formula	space group	theory	result
Ni9Zn2Al	P4/mmm	DFT-r2SCAN	magnetisation μ_0M 0.33 T; degree of spin polarisation at the Fermi energy -63 %
triclinic CuLi2O12P4	No. 2	r²SCAN+U	magnetisation μ_0M 0.052 T